Simulation summary

We ran DFT-PBEsol on W on Al's site in alpha-Al2O3 (space group R-3c) (charge +3) and found that its distance between W and its 3 nearest O neighbours is 1.85 angstrom, its radial force constant kr between W and each of its 3 nearest O neighbours is 21.4 eV/Å², its tungsten–oxygen separation for the 4th to 6th closest neighbouring oxygen atoms is 1.98 angstrom and its bond-stretching force constant k between W and its 4th through 6th closest O atoms is 10.0 eV/Å².
We ran DFT (r2SCAN) on a tungsten substitutional on zinc (W_Zn) in ZnInGaO4 (space group R3m, no. 160) (ordered model, charge +4) and found that its distance between W and its 3 nearest O neighbours is 1.80 angstrom, its radial force constant kr between W and each of its 3 nearest O neighbours is 32.2 eV/Å², its W–O distance (4th nearest O atom) is 1.81 angstrom, its k_stretch(W–O) for the 4th nearest O is 28.1 eV/Å², its W–O distance (5th nearest O atom) is 2.34 angstrom and its k_stretch(W–O) for the 5th nearest O is -1.4 eV/Å².